DFT results

Within r²SCAN, tetragonal HfNbAl2 (#139) is found to have a density of 7.68 g/cm³, an energy above competing phases of 71 meV/atom, a cohesive energy of 5.39 eV/atom and a states at Fermi level of 0.44 per eV per atom. orthorhombic Rb3ScAs2 (#72) was studied in r²SCAN, where its density equals 3.36 g/cm³, its energy above competing phases equals -50 meV/atom and its cohesive energy equals 2.85 eV/atom. triclinic CsZn4Al5Te12 (#1) was studied in derived from HSE06, and from the study of doping limits (r2SCAN+rVV10, against HSE06's band edges), where its span between the two doping limits equals 1.14 eV. Within r²SCAN, the (011) surface of Ni4Ge3Si (P21/m) (no spin) is found to have a surface energy of 1.58 J/m2. Within HSE, Cu2MoTe4 (I-42m) is found to have a calculated least direct gap of 1.11 eV and a calculated band gap with spin-orbit coupling of 0.80 eV. Within r²SCAN, NiBe (Pm-3m) is found to have a root-mean-square Fermi velocity of 4.92 10⁵ m/s, a plasma frequency along a of 6.59 eV, a plasma frequency along b of 6.59 eV and a plasma frequency along c of 6.59 eV. Within r²SCAN, triclinic Cs4Li4Cu2Ga2Se5S3 (#1) is found to have an electronic permittivity by r2SCAN of 4.52. K4Zn3H2F8 (I4/mmm) was studied in r²SCAN, where its net moment equals 0.00 μB/atom. Within r²SCAN, the (112) surface of Zr2Sn (Pnma) is found to have a surface energy of 1.42 J/m2. Interstitial H in NaSrBiO3 (P21/c) was studied in the study of a defect in DD-RSH-CAM (with r2SCAN+rVV10's lattice and size correction), where its interstitial hydrogen's donor level below the conduction-band bottom, by DD-RSH-CAM equals 1.60 eV, its defect's acceptor level by DD-RSH-CAM, above the valence-band top equals 3.30 eV, its defect's deepest level by DD-RSH-CAM, from the nearer band edge equals 1.60 eV and its formation energy of interstitial H⁺ at the valence-band top, from H2 gas, by DD-RSH-CAM equals -1.70 eV. Within r²SCAN, triclinic SrCaYTaO6 (#2) is found to have a net moment of 0.00 μB/atom. cubic MgNbIrZn (#216) was studied in r2SCAN, at 300 K with vibrations, where its volume at 300 K with vibrations by r2SCAN equals 15.45 Å³ per atom. rhombohedral In15BSbAs15 (#160) was studied in HSEsol, where its calculated band gap equals 0.47 eV. orthorhombic CsYbGaSe3 (#63) was studied in r²SCAN (remark: the magnetic order is undecided), where its largest atomic moment equals 0.21 μB, its magnetisation equals 0.01 T, its size of the spin polarisation at Fermi level equals 82 % and its lead of parallel spins over the best other order equals 0.0 meV per magnetic atom. cubic Y4RhSe3 (#217) was studied in r²SCAN, where its volume equals 24.3 Å³/atom. triclinic LiMg5Nb5O17(SO4) (#1) (ISPIN = 1) was studied in r2SCANh, where its energy of formation equals -2.74 eV/atom. Zr3Ta8C7 (P-3m1) was studied in r²SCAN, where its density equals 12.29 g/cm³, its energy above competing phases equals -4 meV/atom, its cohesive energy equals 8.25 eV/atom and its states at Fermi level equals 0.19 per eV per atom. Within r2SCAN+rVV10, rhombohedral Sn2AsTe (#160) is found to have an energy of formation of -0.13 eV/atom. The (001) surface of ScPt5Ge (I4/mmm) was studied in r²SCAN, where its surface energy equals 1.34 J/m2. Within r²SCAN, orthorhombic Sr7GeN6 (#60) is found to have a net moment of 0.00 μB/atom. orthorhombic RbAg2I3 (#62) was studied in r2SCAN+rVV10, where its density equals 5.12 g/cm³, its energy above competing phases equals 7 meV/atom and its cohesive energy equals 2.67 eV/atom. rhombohedral K3Pd8Hg (#166) was studied in r²SCAN (remark: the magnetic order is undecided), where its net moment equals 0.08 μB/atom. tetragonal Co8Ni (#139) was studied in r²SCAN, where its energy of formation equals 0.01 eV/atom. Within HSE, Ca6Mg2Sb2Te5 (R-3m) is found to have a calculated least direct gap of 2.62 eV and a calculated band gap with spin-orbit coupling of 1.52 eV.